Calculated properties

O-site vacancy in amorphous quaternary In–Ga–Zn–O, In:Ga:Zn = 2:3:1, 174-atom sample no. 8 | HISS + transition-state theory with r2SCAN prefactors (remark: a learned potential made the glass; not checked against measurements; the highest saddle's energy is only estimated; corrected for the glass's own relaxation) | base-10 logarithm of the defect diffusivity in cm²/s at 100 °C in the +2 charge state -19.4 | base-10 logarithm of the defect diffusivity in cm²/s at 200 °C in the +2 charge state -15.6 | base-10 logarithm of the defect diffusivity in cm²/s at 300 °C in the +2 charge state -13.0 | base-10 logarithm of the defect diffusivity in cm²/s at 400 °C in the +2 charge state -11.3
low-density a-InGaZnO4 (4.75 g/cm³) with interstitial H, 168-atom sample no. 4 | r2SCAN + transition-state theory (remark: a learned potential made the glass; the activation energy is too high, to judge by measurements) | log10 of the defect diffusion coefficient in cm²/s at 100 °C, with the Fermi level at the CBM and trapping at charge -1 -19.0 | log10 of the defect diffusion coefficient in cm²/s at 200 °C, with the Fermi level at the CBM and trapping at charge -1 -15.3 | log10 of the defect diffusion coefficient in cm²/s at 300 °C, with the Fermi level at the CBM and trapping at charge -1 -12.9 | log10 of the defect diffusion coefficient in cm²/s at 400 °C, with the Fermi level at the CBM and trapping at charge -1 -11.2
V_O in a-In-Ga-O (In:Ga = 1:1), mean over samples | HSE06 (relaxed in HSE06) + transition-state theory with r2SCAN prefactors (remark: a learned potential made the glass; not checked against measurements) | log10 of the defect diffusion coefficient in cm²/s at 100 °C, with the Fermi level at the CBM and trapping at charge 0 -20.2 | log10 of the defect diffusion coefficient in cm²/s at 200 °C, with the Fermi level at the CBM and trapping at charge 0 -16.2 | log10 of the defect diffusion coefficient in cm²/s at 300 °C, with the Fermi level at the CBM and trapping at charge 0 -13.7 | log10 of the defect diffusion coefficient in cm²/s at 400 °C, with the Fermi level at the CBM and trapping at charge 0 -11.9
V_O in a-Ga-Zn-O (Ga:Zn = 1:1), 162-atom sample no. 6 | DD-PBE0 + transition-state theory with r2SCAN prefactors (remark: a learned potential made the glass; not checked against measurements) | base-10 logarithm of the defect diffusivity in cm²/s at 100 °C in the +2 charge state -24.0 | base-10 logarithm of the defect diffusivity in cm²/s at 200 °C in the +2 charge state -19.4 | base-10 logarithm of the defect diffusivity in cm²/s at 300 °C in the +2 charge state -16.5 | base-10 logarithm of the defect diffusivity in cm²/s at 400 °C in the +2 charge state -14.4
V_O in a-In-Zn-O (In:Zn = 1:1), mean over samples | HSE06 + transition-state theory with r2SCAN prefactors (remark: a learned potential made the glass; not checked against measurements) | log10 of the defect diffusion coefficient in cm²/s at 100 °C, with the Fermi level at the CBM and trapping at charge 0 -18.6 | log10 of the defect diffusion coefficient in cm²/s at 200 °C, with the Fermi level at the CBM and trapping at charge 0 -15.1 | log10 of the defect diffusion coefficient in cm²/s at 300 °C, with the Fermi level at the CBM and trapping at charge 0 -12.9 | log10 of the defect diffusion coefficient in cm²/s at 400 °C, with the Fermi level at the CBM and trapping at charge 0 -11.3
H_i defect in amorphous In-Ga-Zn oxide, cation ratio In:Ga:Zn = 3:1:2, mean over samples | HISS + transition-state theory with r2SCAN prefactors (remark: a learned potential made the glass; the activation energy is too high, to judge by measurements) | base-10 logarithm of the defect diffusivity in cm²/s at 100 °C in the +1 charge state -18.4 | base-10 logarithm of the defect diffusivity in cm²/s at 200 °C in the +1 charge state -14.8 | base-10 logarithm of the defect diffusivity in cm²/s at 300 °C in the +1 charge state -12.5 | base-10 logarithm of the defect diffusivity in cm²/s at 400 °C in the +1 charge state -10.8
V_O in a-In-Ga-O (In:Ga = 1:5), 180-atom sample no. 3 | HSE06 (relaxed in HSE06) + transition-state theory with r2SCAN prefactors (remark: a learned potential made the glass; not checked against measurements; corrected for the glass's own relaxation) | base-10 logarithm of the defect diffusivity in cm²/s at 100 °C in the +2 charge state -26.3 | base-10 logarithm of the defect diffusivity in cm²/s at 200 °C in the +2 charge state -21.1 | base-10 logarithm of the defect diffusivity in cm²/s at 300 °C in the +2 charge state -17.7 | base-10 logarithm of the defect diffusivity in cm²/s at 400 °C in the +2 charge state -15.3
H_i defect in amorphous In-Ga-Zn oxide, cation ratio In:Ga:Zn = 1:3:2, 168-atom sample no. 6 | HSE06 (relaxed in HSE06) + transition-state theory with r2SCAN prefactors (remark: a learned potential made the glass; the activation energy is too high, to judge by measurements) | base-10 logarithm of the defect diffusivity in cm²/s at 100 °C in the +1 charge state -16.0 | base-10 logarithm of the defect diffusivity in cm²/s at 200 °C in the +1 charge state -12.7 | base-10 logarithm of the defect diffusivity in cm²/s at 300 °C in the +1 charge state -10.6 | base-10 logarithm of the defect diffusivity in cm²/s at 400 °C in the +1 charge state -9.2
an O vacancy in amorphous In-Ga-Zn oxide (In:Ga:Zn = 2:1:3), mean over samples | HSE06 + transition-state theory with r2SCAN prefactors (remark: a learned potential made the glass; not checked against measurements) | base-10 logarithm of the defect diffusivity in cm²/s at 100 °C in the +2 charge state -20.1 | base-10 logarithm of the defect diffusivity in cm²/s at 200 °C in the +2 charge state -16.1 | base-10 logarithm of the defect diffusivity in cm²/s at 300 °C in the +2 charge state -13.5 | base-10 logarithm of the defect diffusivity in cm²/s at 400 °C in the +2 charge state -11.7
O-site vacancy in amorphous quaternary In–Ga–Zn–O, In:Ga:Zn = 3:1:1, mean over samples | HISS + transition-state theory with r2SCAN prefactors (remark: a learned potential made the glass; not checked against measurements) | base-10 logarithm of the defect diffusivity in cm²/s at 100 °C in the +2 charge state -21.3 | base-10 logarithm of the defect diffusivity in cm²/s at 200 °C in the +2 charge state -17.0 | base-10 logarithm of the defect diffusivity in cm²/s at 300 °C in the +2 charge state -14.2 | base-10 logarithm of the defect diffusivity in cm²/s at 400 °C in the +2 charge state -12.3
H_i defect in amorphous In-Ga-Zn oxide, cation ratio In:Ga:Zn = 4:1:1, mean over samples | HSE06 + transition-state theory with r2SCAN prefactors (remark: a learned potential made the glass; the activation energy is too high, to judge by measurements) | base-10 logarithm of the defect diffusivity in cm²/s at 100 °C in the +1 charge state -19.5 | base-10 logarithm of the defect diffusivity in cm²/s at 200 °C in the +1 charge state -15.6 | base-10 logarithm of the defect diffusivity in cm²/s at 300 °C in the +1 charge state -13.1 | base-10 logarithm of the defect diffusivity in cm²/s at 400 °C in the +1 charge state -11.3
V_O in a-Ga-Zn-O (Ga:Zn = 1:2), 156-atom sample no. 1 | DD-PBE0 + transition-state theory with r2SCAN prefactors (remark: a learned potential made the glass; not checked against measurements) | base-10 logarithm of the defect diffusivity in cm²/s at 100 °C in the +2 charge state -21.6 | base-10 logarithm of the defect diffusivity in cm²/s at 200 °C in the +2 charge state -17.3 | base-10 logarithm of the defect diffusivity in cm²/s at 300 °C in the +2 charge state -14.4 | base-10 logarithm of the defect diffusivity in cm²/s at 400 °C in the +2 charge state -12.5
H_i defect in amorphous In-Ga-Zn oxide, cation ratio In:Ga:Zn = 1:3:6, 154-atom sample no. 1 | HISS + transition-state theory with r2SCAN prefactors (remark: a learned potential made the glass; the activation energy is too high, to judge by measurements) | base-10 logarithm of the defect diffusivity in cm²/s at 100 °C in the +1 charge state -18.0 | base-10 logarithm of the defect diffusivity in cm²/s at 200 °C in the +1 charge state -14.5 | base-10 logarithm of the defect diffusivity in cm²/s at 300 °C in the +1 charge state -12.3 | base-10 logarithm of the defect diffusivity in cm²/s at 400 °C in the +1 charge state -10.7
V_O in a-In-Ga-O (In:Ga = 1:2), 180-atom sample no. 6 | HSE06 (relaxed in HSE06) + transition-state theory with r2SCAN prefactors (remark: a learned potential made the glass; not checked against measurements; corrected for the glass's own relaxation) | base-10 logarithm of the defect diffusivity in cm²/s at 100 °C in the +2 charge state -22.1 | base-10 logarithm of the defect diffusivity in cm²/s at 200 °C in the +2 charge state -17.6 | base-10 logarithm of the defect diffusivity in cm²/s at 300 °C in the +2 charge state -14.6 | base-10 logarithm of the defect diffusivity in cm²/s at 400 °C in the +2 charge state -12.6
an O vacancy in amorphous In-Ga-Zn oxide (In:Ga:Zn = 2:1:1), 171-atom sample no. 3 | HSE06 + transition-state theory with r2SCAN prefactors (remark: a learned potential made the glass; not checked against measurements) | base-10 logarithm of the defect diffusivity in cm²/s at 100 °C in the +2 charge state -17.7 | base-10 logarithm of the defect diffusivity in cm²/s at 200 °C in the +2 charge state -14.0 | base-10 logarithm of the defect diffusivity in cm²/s at 300 °C in the +2 charge state -11.6 | base-10 logarithm of the defect diffusivity in cm²/s at 400 °C in the +2 charge state -9.9
interstitial H in amorphous In-Zn oxide (In:Zn = 1:5), 150-atom sample no. 2 | HSE06 + transition-state theory with r2SCAN prefactors (remark: a learned potential made the glass; the activation energy is too high, to judge by measurements) | base-10 logarithm of the defect diffusivity in cm²/s at 100 °C in the +1 charge state -18.1 | base-10 logarithm of the defect diffusivity in cm²/s at 200 °C in the +1 charge state -14.6 | base-10 logarithm of the defect diffusivity in cm²/s at 300 °C in the +1 charge state -12.3 | base-10 logarithm of the defect diffusivity in cm²/s at 400 °C in the +1 charge state -10.7
interstitial H in amorphous Ga-Zn oxide (Ga:Zn = 1:5), 150-atom sample no. 3 | HSE06 + transition-state theory with r2SCAN prefactors (remark: a learned potential made the glass; the activation energy is too high, to judge by measurements) | base-10 logarithm of the defect diffusivity in cm²/s at 100 °C in the +1 charge state -14.5 | base-10 logarithm of the defect diffusivity in cm²/s at 200 °C in the +1 charge state -11.7 | base-10 logarithm of the defect diffusivity in cm²/s at 300 °C in the +1 charge state -10.0 | base-10 logarithm of the defect diffusivity in cm²/s at 400 °C in the +1 charge state -8.8
O-site vacancy in amorphous quaternary In–Ga–Zn–O, In:Ga:Zn = 1:2:1, mean over samples | HSE06 (relaxed in HSE06) + transition-state theory with r2SCAN prefactors (remark: a learned potential made the glass; not checked against measurements) | log10 of the defect diffusion coefficient in cm²/s at 100 °C, with the Fermi level at the CBM and trapping at charge 0 -23.7 | log10 of the defect diffusion coefficient in cm²/s at 200 °C, with the Fermi level at the CBM and trapping at charge 0 -18.9 | log10 of the defect diffusion coefficient in cm²/s at 300 °C, with the Fermi level at the CBM and trapping at charge 0 -15.8 | log10 of the defect diffusion coefficient in cm²/s at 400 °C, with the Fermi level at the CBM and trapping at charge 0 -13.7
H_i in a-In-Ga-O (In:Ga = 3:1), 180-atom sample no. 1 | HSE06 + transition-state theory with r2SCAN prefactors (remark: a learned potential made the glass; the activation energy is too high, to judge by measurements) | base-10 logarithm of the defect diffusivity in cm²/s at 100 °C in the +1 charge state -18.0 | base-10 logarithm of the defect diffusivity in cm²/s at 200 °C in the +1 charge state -14.5 | base-10 logarithm of the defect diffusivity in cm²/s at 300 °C in the +1 charge state -12.2 | base-10 logarithm of the defect diffusivity in cm²/s at 400 °C in the +1 charge state -10.6
H_i in a-Ga-Zn-O (Ga:Zn = 5:1), 174-atom sample no. 5 | HSE06 (relaxed in HSE06) + transition-state theory with r2SCAN prefactors (remark: a learned potential made the glass; the activation energy is too high, to judge by measurements) | base-10 logarithm of the defect diffusivity in cm²/s at 100 °C in the +1 charge state -17.3 | base-10 logarithm of the defect diffusivity in cm²/s at 200 °C in the +1 charge state -14.1 | base-10 logarithm of the defect diffusivity in cm²/s at 300 °C in the +1 charge state -12.0 | base-10 logarithm of the defect diffusivity in cm²/s at 400 °C in the +1 charge state -10.5
H_i in a-In-Zn-O (In:Zn = 1:3), 153-atom sample no. 7 | HSE06 (relaxed in HSE06) + transition-state theory with r2SCAN prefactors (remark: a learned potential made the glass; the activation energy is too high, to judge by measurements; the highest saddle's energy is only estimated) | base-10 logarithm of the defect diffusivity in cm²/s at 100 °C in the +1 charge state -18.1 | base-10 logarithm of the defect diffusivity in cm²/s at 200 °C in the +1 charge state -14.3 | base-10 logarithm of the defect diffusivity in cm²/s at 300 °C in the +1 charge state -11.9 | base-10 logarithm of the defect diffusivity in cm²/s at 400 °C in the +1 charge state -10.2